With PW91, we obtain for a neutral O vacancy in cubic BaSnO3 [Pm-3m] (40-atom cell, from the pure elements) (remark: doubtful: it includes the strain energy of another functional's geometry) an E_f of 3.40 eV.

With PET-OMAD-S (machine-learned potential), we obtain for a neutral Zr-on-Ge antisite in ZrTiGe2Si2 [F222] (36-atom cell, from the pure elements) an E_f of 0.65 eV.

With PBE+D3(BJ), we obtain for a neutral Ge-on-Si antisite (site 2 of 2) in GeSi2N4 [Cc] (28-atom cell, from the pure elements) (remark: doubtful: it includes the strain energy of another functional's geometry) an E_f of 2.29 eV.

Calculations on a neutral missing gallium atom (v_Ga) (site 2 of 2) in InGa2Al3N6 [Cm, #8] (relative to the pure elements, supercell of 36 atoms) with PBE+D3(BJ) (remark: doubtful: it includes the strain energy of another functional's geometry) yield an E_f of 7.11 eV.

Calculations on a neutral Ti-on-Hf antisite in Ti3HfCN3 [R3m] (32-atom cell, from the pure elements) with MACE-MPA-0 (machine-learned potential) yield an E_f of 0.19 eV.

Calculations on neutral antisite phosphorus on the arsenic sublattice (P_As) (site 3 of 3) in Ca2Be4As3P [P1, #1] (relative to the pure elements, supercell of 50 atoms) with r²SCAN yield an E_f of -0.22 eV.

With GGA-PBEsol, we obtain for neutral oxygen at an interstitial site (O_i) in Ta2BP [R-3m, #166] (relative to the pure elements, supercell of 28 atoms) an E_f of -0.74 eV.

With MACE-MPA-0 (machine-learned potential), we obtain for a neutral As-on-Sb antisite in In2GaSbAs2 [P3m1] (24-atom cell, from the pure elements) an E_f of -0.20 eV.

Calculations on a neutral missing magnesium atom (v_Mg) in cubic magnesium stannide (24-atom host supercell, Sn-rich regime) with SCAN (remark: doubtful) yield an E_f of 0.98 eV.

With GGA-PBEsol, we obtain for a neutral missing hafnium atom (v_Hf) in HfTi2N3 [I4/mmm, #139] (relative to the pure elements, supercell of 30 atoms) an E_f of 3.53 eV.

Calculations on a neutral C vacancy in tetragonal SrC2 [I4/mmm] (48-atom cell, C-rich) with PBE+D3 (remark: doubtful: it includes the strain energy of another functional's geometry) yield an E_f of 2.90 eV.

Calculations on a neutral missing aluminum atom (v_Al) in zinc aluminate spinel [Fd-3m, #227] (relative to the pure elements, supercell of 28 atoms) with GGA-PBE yield an E_f of 11.30 eV.

With MACE-MPA-0 (machine-learned potential), we obtain for a neutral missing scandium atom (v_Sc) (site 1 of 2) in cubic scandium oxide [Ia-3, #206] (40-atom host supercell, Sc-rich regime) an E_f of 12.11 eV.

Calculations on neutral antisite titanium on the aluminum sublattice (Ti_Al) in TiAlO3 [R3c, #161] (relative to the pure elements, supercell of 40 atoms) with MACE-MPA-0 (machine-learned potential) yield an E_f of -0.11 eV.

With LDA, we obtain for neutral oxygen at an interstitial site (O_i) in alpha-calcium hydride (48-atom host supercell, H-rich regime) (remark: doubtful: it includes the strain energy of another functional's geometry) an E_f of -4.32 eV.

Calculations on a neutral germanium vacancy (v_Ge) in simple cubic germanium (relative to the pure elements, supercell of 32 atoms) with MACE-MPA-0 (machine-learned potential) yield an E_f of 0.57 eV. When Ge (Fd-3m) is measured, the vacancy formation energy is 192.9 kJ/mol.

Calculations on a neutral Se-on-Te antisite (site 1 of 3) in Mo4SSe4Te3 [P3m1] (48-atom cell, from the pure elements) with LDA (remark: doubtful: it includes the strain energy of another functional's geometry) yield an E_f of -0.79 eV.

Calculations on a neutral Si-on-C antisite (site 2 of 5) in 15R-SiC [R3m] (40-atom cell, C-rich) with GGA-PBEsol yield an E_f of 5.06 eV.

Calculations on a neutral missing arsenic atom (v_As) (site 4 of 5) in ordered In0.8Al0.2As [Cm, #8] (relative to the pure elements, supercell of 30 atoms) with GGA-PBE yield an E_f of 3.20 eV.

Calculations on a neutral O vacancy (site 3 of 5) in K2TaNbO6 [Amm2] (30-atom cell, from the pure elements) with r²SCAN yield an E_f of 6.20 eV.

With r²SCAN, we obtain for neutral hydrogen at an interstitial site (H_i) in hafnium germanate [Cmmm, #65] (relative to the pure elements, supercell of 24 atoms) (remark: doubtful: it includes the strain energy of another functional's geometry) an E_f of 1.06 eV.

Calculations on a neutral missing zirconium atom (v_Zr) (site 2 of 4) in Zr6CN5 [P2/m, #10] (relative to the pure elements, supercell of 24 atoms) with GGA-PBEsol yield an E_f of 4.35 eV.

Calculations on neutral antisite silicon on the germanium sublattice (Si_Ge) in zinc blende Si0.5Ge0.5 (32-atom host supercell, Ge-rich regime) with GGA-PBE (remark: doubtful: it includes the strain energy of another functional's geometry) yield an E_f of -0.18 eV.

With GGA-PBEsol, we obtain for a neutral Al vacancy (site 5 of 5) in Ti2NbAl9 [C2/m] (36-atom cell, from the pure elements) an E_f of 2.75 eV.

With PW91, we obtain for neutral antisite aluminum on the copper sublattice (Al_Cu) in CoCuAl2 [P4/mmm, #123] (relative to the pure elements, supercell of 32 atoms) (remark: doubtful: it includes the strain energy of another functional's geometry) an E_f of 0.90 eV.

Calculations on a neutral missing germanium atom (v_Ge) in ordered Sn0.5Ge0.5 [Pmma, #51] (32-atom host supercell, Ge-rich regime) with GGA-PBE yield an E_f of 1.44 eV.

With revTPSS, we obtain for a neutral missing oxygen atom (v_O) in magnesium oxide [P42/mnm, #136] (32-atom host supercell, Mg-rich regime) (remark: doubtful: it includes the strain energy of another functional's geometry) an E_f of 0.77 eV.

Calculations on neutral antisite niobium on the tin sublattice (Nb_Sn) in A15 niobium-tin (32-atom host supercell, Sn-rich regime) with GGA-PBE (remark: doubtful: it includes the strain energy of another functional's geometry) yield an E_f of 0.32 eV.

Calculations on neutral copper at an interstitial site (Cu_i) in Na3Cl2Br [P-6m2, #187] (relative to the pure elements, supercell of 24 atoms) with GGA-PBEsol yield an E_f of 3.83 eV.

Calculations on a neutral missing aluminum atom (v_Al) in barium aluminum tantalate [Fm-3m, #225] (relative to the pure elements, supercell of 40 atoms) with GGA-PBEsol yield an E_f of 12.23 eV.

With rev-vdW-DF2, we obtain for neutral antisite selenium on the sulfur sublattice (Se_S) in ordered AlSe0.5S0.5 [P-6m2, #187] (relative to the pure elements, supercell of 32 atoms) an E_f of 0.52 eV.

Calculations on a neutral native gallium interstitial (Ga_i) in GaAl3B2As6 [Cm, #8] (relative to the pure elements, supercell of 36 atoms) with PBE+D4 (remark: doubtful: it includes the strain energy of another functional's geometry) yield an E_f of 1.72 eV.